First-principles data

Q: What does PBE give for the (010) surface of W3GeSi5 (Cm) (9.1 Å film) (remark: doubtful: it includes the strain energy of another functional's geometry)?
A: The surface energy is 2.20 J m⁻².

Q: What does EAM (force field) give for a (110) slab of L10 PdNi (7.5 Å film)?
A: The surface energy is 1.64 J m⁻².

Q: What does PET-OMAD-S (machine-learned potential) give for a (11-20) slab of InAlAsSb (R3m) (5.8 Å film) (remark: doubtful: the cell's symmetry or starting geometry may have kept it from a lower structure)?
A: The surface energy is 0.51 J m⁻².

Q: What does LDA give for a (11-20) slab of BeZn2S3 (P3m1) (5.5 Å film) (remark: doubtful: it includes the strain energy of another functional's geometry)?
A: The surface energy is 0.68 J m⁻².

Task: estimate the PBE result for a (11-20) slab of PtAuIn4 (R-3m) (4.6 Å film).
Answer: surface energy 0.62 J m⁻²

Q: What does PET-OMat-S (machine-learned potential) give for a (101) slab of LaRu2P2 (I4/mmm) (11.3 Å film)?
A: The surface energy is 1.48 J m⁻².

Task: estimate the PBEsol result for the (110) surface of rock-salt RbH (Fm-3m) (6.3 Å film).
Answer: surface energy 0.29 J m⁻²

Q: What does r2SCAN give for a (100) slab of orthorhombic Bi2Se3 (Pnma) (11.7 Å film) (remark: doubtful: it includes the strain energy of another functional's geometry)?
A: The surface energy is 0.11 J m⁻².

Q: What does MACE-MPA-0 (machine-learned potential) give for a (11-20) slab of NiCoPd (P3m1) (5.3 Å film)?
A: The surface energy is 1.79 J m⁻².

Task: estimate the PBEsol result for a (11-20) slab of MgAu2TiGe2 (R3m) (8.6 Å film).
Answer: surface energy 1.37 J m⁻²

Q: What does r2SCAN give for a (10-10) slab of Rb2LiRhCl6 (P-3m1) (17.9 Å film) (remark: doubtful: it includes the strain energy of another functional's geometry)?
A: The surface energy is 0.14 J m⁻².

Q: What does SevenNet-l3i5 (machine-learned potential) give for a (110) slab of PdNiSi2 (Pmm2) (4.6 Å film)?
A: The surface energy is 0.89 J m⁻².

Q: What does PBE+D3(BJ) give for a (110) slab of BaCaSi4 (C2221) (19.5 Å film) (remark: doubtful: it includes the strain energy of another functional's geometry)?
A: The surface energy is 0.91 J m⁻².

Task: estimate the PET-OMat-S (machine-learned potential) result for a (11-20) slab of AlCu (R-3m) (9.6 Å film).
Answer: surface energy 1.24 J m⁻²

Q: What does r2SCAN give for a (100) slab of VWN2 (Imm2) (7.0 Å film)?
A: The surface energy is 2.83 J m⁻².

Task: estimate the PET-OMat-S+D3(BJ) (machine-learned potential) result for a (010) slab of Li3Al2GaO6 (C2/m) (8.5 Å film).
Answer: surface energy 2.38 J m⁻²